Calculated properties

compound  space group  system  functional  remark  result  measured
NbSn3S7Se  P3m1  -  r2SCAN+rVV10  -  softest optical mode frequency at q = 0 (negative if unstable) 18.35 cm-1  -
KLiO  Cmce  -  DFT (r2SCAN)  -  softest optical mode frequency at q = 0 (negative if unstable) 23.93 cm-1  -
Ga4PN2Sb  Pm  -  SevenNet-0 (machine-learned potential)  doubtful: it relaxed to a cell whose proportions differ from the given one's by over 8%  softest optical mode frequency at q = 0 (negative if unstable) 43.24 cm-1  -
Ti3In  I4/mmm  -1% uniaxial strain along [001]  hybrid DFT (HSE06)  -  softest optical mode frequency at q = 0 (negative if unstable) 51.93 cm-1  -
GaN  R3m  -  r2SCAN+D4  -  softest optical mode frequency at q = 0 (negative if unstable) 90.30 cm-1; relative permittivity ε_r (electronic contribution, averaged over directions) 5.432; mean long-wavelength refractive index 2.331; birefringence n_∥ − n_⊥ relative to the optic axis 0.015  GaN (P63mc): electronic permittivity = 5.35, refractive index = 2.5 (298 K)
scheelite SrWO4  I41/a  +1.5% uniaxial strain along [110]  DFT (r2SCAN)  -  softest optical mode frequency at q = 0 (negative if unstable) 76.42 cm-1; relative permittivity ε_r (electronic contribution, averaged over directions) 3.333; mean long-wavelength refractive index 1.826  unstrained SrWO4 (I41/a): refractive index = 1.8719 (at 589 nm, along c)
NaRhTe2  R-3m  -  HISS  -  softest optical mode frequency at q = 0 (negative if unstable) 87.83 cm-1  -
anatase hafnium oxide  I4_1/amd  under 12 GPa  optB88-vdW  -  softest optical mode frequency at q = 0 (negative if unstable) 114.6 cm-1  -